## Co substituting for Cu at the coincidence interface of Al-terminated θ-CuAl2(001) with N-terminated WC-type TaN(0001), one solute atom per 1.08 nm², matched at 3:15 surface cells, rotated by 15°, TaN strained by 0.1% and -3.7%
r2SCAN results
remark: this method missed its lab check; an idealized interface, with no sites tried inside the TaN; the fracture surfaces are metastable; the conductor would break within itself first
Rice-Wang change in the work of separation per solute atom (negative if embrittling) (solute on the CuAl2 fracture surface): -0.31 eV
change in the work of separation per area (solute on the CuAl2 fracture surface): -0.05 J/m²